Calculated properties

Within r²SCAN+SOC, the (001) surface of PdAuBi4 in P21/c (10.2 Å film) is found to have a DOS within ~0.2 eV of EF of 0.410 states/eV per atom.

Ba7GaBi2O2 in I4/mmm, tetragonal was studied in r2SCAN meta-GGA, where its cell parameter a equals 5.349 Å, its c-axis length equals 29.51 Å, its density ρ equals 5.825 g/cm³, its mean distance to the closest neighbouring atom equals 2.995 Å and its min. internuclear distance equals 2.675 Å.

Within PET-OMAD-S (machine-learned potential), a neutral Si-on-Ti antisite (site 2 of 4) in Ti4RuNi3Si4 in Pm (24-atom cell, from the pure elements) is found to have an E_f of 2.27 eV.

A substitutional Fe impurity at the Ni site (Fe_Ni) in LaIr3Ni2 in P6/mmm, hexagonal (1 in 12) was studied in r2SCAN meta-GGA, where its cell parameter a equals 5.292 Å, its c-axis length equals 4.028 Å, its average of the 6 shortest interatomic distances from the doping site equals 2.535 Å and its lattice volume change on a per-atom basis equals 0.492 %.

A substitutional Zr impurity at the Nb site (Zr_Nb) in CrTa2NbC4 in R3m, rhombohedral (1 in 4) was studied in r2SCAN meta-GGA, where its substitution energy E_sub equals -0.75 eV.

Within sX-LDA, a substitutional Ni dopant (Ni_Ge) in 2H-Ge (1 in 48) is found to have a largest on-site spin moment of 1.341 μ_B.

Li3AgPb4Te4F4 in I-42m, tetragonal was studied in r2SCAN meta-GGA, where its hole effective mass (harmonic mean over directions) equals 0.480 m₀ and its formation energy referenced to the P4/nmm phases of AgPbTeF and LiPbTeF equals -2.213 meV atom⁻¹.

Within HSE06 hybrid DFT, a substitutional Hg impurity at the Zn site (Hg_Zn) in YRuZn2 in I4/mmm, tetragonal (1 in 16) is found to have a DOS within ~0.4 eV of EF of 0.271 states/eV per atom.